With r²SCAN, we obtain for Ni$_{4}$ZnO$_{5}$ (C2/m, monoclinic) a modulus of rigidity of 94 GPa and a Young's modulus of 246 GPa.